Calculated properties

compound & system & functional & average Si-host bond distance d_avg (surface atomic layer) [angstrom] & average bond distance ⟨r⟩ to the surrounding host atoms for Si in the second atomic plane [angstrom] & average Si–host bond length for Si in the third atomic layer [angstrom] & average Si bond length to host neighbours, 4th atomic layer [angstrom] & mean Si-host bond distance (Si in the 6th atomic layer) [angstrom] \\
\hline
AlSb(110) surface without adsorbates & neutral Si atom on Al's site, 1.61 nm² surface cell & r²SCAN+rVV10 & 2.59 & 2.61 & 2.62 & 2.62 & 2.64 \\